When Cr2SiO4 (chromium(II) orthosilicate) (#70) is calculated with HSE06, the largest atomic moment is 3.01 μB, the magnetisation is 0.00 T and the lead of parallel spins over the best other order is -136 meV per magnetic atom.
We ran r2SCAN+rVV10 on Cu3Nb2N3S (P3m1) and found that its density is 6.30 g/cm³, its energy above competing phases is 276 meV/atom, its cohesive energy is 5.30 eV/atom and its states at Fermi level is 0.29 per eV per atom.
We ran r2SCAN+U on Ag2HfVO5 (#2) and found that its formation energy is -2.21 eV/atom.
When SrTcO3 (#12) is calculated with r2SCAN, the net magnetic moment is 0.00 μB/atom.
We ran r2SCAN+rVV10 on Ta4SnAs5 (#1) and found that its net magnetic moment is 0.00 μB/atom.
We ran r2SCAN+rVV10 on AgCuSF6 (#1) and found that its formation energy is -1.63 eV/atom.
When LaCoHf2N4 (#12) is calculated with r2SCAN (remark: the magnetic order is undecided), the net magnetic moment is 0.00 μB/atom.
We ran r2SCAN+U on MgFe3O4 (#10) and found that its shear modulus is 65 GPa and its Young's modulus is 172 GPa.
We ran optB86b-vdW on TiTl2 (#166) and found that its net magnetic moment is 0.00 μB/atom.
We ran r2SCAN+rVV10 on Ta2SiO7 (#4) and found that its volume is 13.2 Å³/atom.
When RbInTe2 (C2/c) is calculated with r2SCAN+rVV10, the density is 4.65 g/cm³, the energy above competing phases is 28 meV/atom and the cohesive energy is 2.99 eV/atom.
We ran r2SCAN on Li7O3 (#166) and found that its formation energy is -1.69 eV/atom.
We ran HSE06 on CuNiO2 (#12) and found that its net magnetic moment is 0.00 μB/atom.
We ran r2SCAN+rVV10 on RbMnAs (#129) and found that its net magnetic moment is 0.00 μB/atom.
We ran r2SCAN on Ba3B12O2 (I4/mmm) and found that its shear modulus is 86 GPa and its Young's modulus is 209 GPa.
When MnPd4Te (#139) is calculated with r2SCAN, the volume is 18.0 Å³/atom.
When TiCoH3 (#63) is calculated with r2SCAN, the formation energy is -0.31 eV/atom.
When Ca7LaCo8N8 (P-4m2) is calculated with r2SCAN, the formation energy is -0.72 eV/atom.
We ran r2SCAN on Ta5Ge (#52) and found that its density is 15.53 g/cm³, its energy above competing phases is 50 meV/atom, its cohesive energy is 7.45 eV/atom and its states at Fermi level is 0.84 per eV per atom.
We ran r2SCAN+rVV10 on TiP2 (titanium diphosphide) (#12) (nonmagnetic calculation) and found that its formation energy is -0.73 eV/atom.
When ZrMoN (P4/nmm) is calculated with r2SCAN, the net magnetic moment is 0.00 μB/atom.
We ran PBEsol on Li4MgTiGa2 (#115) and found that its formation energy is -0.18 eV/atom.
We ran r2SCAN on HgCd2TeSe2 (#44) and found that its formation energy is -0.54 eV/atom.
We ran r2SCAN+rVV10 on Ru2OBr2Cl4 (C2/m) and found that its formation energy is -0.75 eV/atom.